DFT results

K2TlBSe3 (space group P21/m)
functional: r2SCAN+rVV10
occupation n_3p per K atom: 6.0
DOS-weighted average of E − E_VBM over occupied K 3p states: -13.60 eV
occupation n_6s per Tl atom: 1.9
DOS-weighted average of E − E_VBM over occupied Tl 6s states: -4.36 eV
occupation n_6p per Tl atom: 1.1
occupation n_2p per B atom: 2.3

Ge₅Mg₉ (space group R3̄, #148)
functional: r²SCAN
r2SCAN Eg w/o SOC: 0.32 eV

F₈MgPd₂ (space group C2/m, #12)
functional: r²SCAN
electron effective mass: 2.30 m₀

Al₄Pd₁₃Y₆ (space group Im3̄m, #229)
functional: r²SCAN
unscreened plasma frequency: 2.91 eV
rms electron group velocity at EF: 4.18 ×10⁵ m/s
λ × ρ0: 26.2 ×10⁻¹⁶ Ω m²

La2RhAg (space group P21/m)
functional: r²SCAN
unscreened free-carrier plasma energy ħω_p: 3.41 eV
minimum Drude plasma frequency over polarization directions: 2.92 eV
lowest plasmon excitation energy: 11.18 eV
absorptance averaged over the solar spectrum in the opaque limit: 43 %
luminous transmittance of a 10 nm thick film: 25 %
spectral width of the indefinite-permittivity range: 0.00 eV

Ag₂LiSbSe₄ (space group I4̄, #82)
functional: r2SCAN+rVV10 shifted to the HSE06 gap
long-wavelength limit of the optical refractive index n∞: 2.84
clamped-ion dielectric permittivity ε(∞): 8.09
refractive index n (λ = 589 nm): 3.13
static electronic birefringence: 0.010
birefringence Δn at 589 nm: 0.049
photon energy hν at the 1 per micron onset of direct absorption: 1.26 eV

B₂₄Ce₃La (space group P4/mmm, #123)
functional: r²SCAN
atomic volume: 10.1 Å3/atom

Mg₂N₄NbTa (space group P2/m, #10)
functional: r²SCAN
unscreened plasma frequency: 5.09 eV
rms electron group velocity at EF: 6.10 ×10⁵ m/s
λ × ρ0: 12.2 ×10⁻¹⁶ Ω m²
lowest Drude plasma frequency: 2.60 eV
maximum plasma frequency: 6.05 eV
resistivity × MFP along the best axis: 8.83 ×10⁻¹⁶ Ω m²

Ag₂AlBS₄ (space group I4̄, #82)
functional: r²SCAN
bulk modulus K: 83 GPa

InTe (space group C2/m, #12)
functional: r2SCAN+rVV10
nearest-neighbour In–In distance: 2.83 angstrom
distance between the nearest indium and tellurium atoms: 2.89 angstrom

Sc5As2S (space group Pnma)
functional: r²SCAN
remark: metallic, and in good metals electrons carry most of the heat
bulk-to-shear modulus ratio: 1.81
speed of sound (longitudinal): 6.10 km s⁻¹
shear sound velocity: 3.44 km s⁻¹
average acoustic velocity: 3.82 km s⁻¹
θ_Debye: 427 K
amorphous limit of the lattice thermal conductivity: 1.0 W/m·K

KO₁₂P₃V₂ (space group Cc, #9)
functional: HSE
computed minimum direct energy gap: 2.74 eV

RbCuMnBr6 (space group C2)
functional: r2SCAN+U+rVV10
volume magnetization μ0M: 0.20 T

Na₂O₉SrV₃ (space group P2₁/c, #14)
functional: r2SCAN+U
computed minimum direct energy gap: 2.06 eV

Ti5Zn3 (space group P4/mmm)
functional: r²SCAN
mean Bader basin volume V_Bader of Ti: 13.3 Å^3
mean Bader basin volume V_Bader of Zn: 19.3 Å^3

FePt₅ (space group P4/mmm, #123)
functional: r²SCAN
net magnetic moment μ: 0.78 μB per atom